Calculated properties

We ran r²SCAN+rVV10 on the (100) surface of tetragonal Be2SiTe4 in I-4, #82 and found that its γ_surf is 0.66 J m-2.
We ran the study of doping limits (r²SCAN+rVV10, against HSE06's band edges) on rhombohedral Bi2SeS2 in R-3m, #166 and found that its p-type Fermi level limit above E_v is 0.37 eV and its n-type pinning energy below the CBM is -0.18 eV.
We ran r²SCAN on cubic La3Pd8Sb4 in Fm-3m, #225 and found that its formation energy is -0.87 eV per atom.
We ran Boltzmann equation in r²SCAN+U on tetragonal SrPb2Zn3W2O12 in I4_1/acd, #142 (temperature: 300) and found that its κ_l,avg (300 K, phonon BTE, r2SCAN+U) is 1.36 W/m·K, its lattice thermal conductivity along the least conductive direction at 300 K (BTE, r2SCAN+U) is 1.33 W/m·K, its ratio of maximum to minimum directional lattice thermal conductivity at 300 K from the Boltzmann transport equation with r2SCAN+U is 1.07, its mean fractional phonon linewidth ⟨Γ/ω⟩ at T = 300 K from r²SCAN+U is 4.4 % and its off-diagonal share of the phonon thermal conductivity at 300 K (Hubbard-corrected r2SCAN) is 48 %.
We ran HSE on tetragonal TiTaO4 in P-42_1m, #113 and found that its computed energy gap is 2.08 eV.
When hexagonal Ti6Si2N in P-62m, #189 is calculated with GGA-PBEsol, the V/N is 13.6 Å^3/atom.
We ran HSE06 with spin-orbit coupling on cubic Ba2Pb in Fm-3m, #225 and found that its HSE06 band gap including spin–orbit coupling is 0.08 eV, its signed inversion gap at the HSE06 level (positive if normal, negative if inverted) is 0.18 eV and its HSE06 topologically non-trivial gap is 0.00 eV.
We ran r²SCAN+U on cubic LaCu7O12 in Im-3, #204 and found that its density is 6.62 g cm⁻³ and its energy above the convex hull of competing phases is 83 meV atom⁻¹.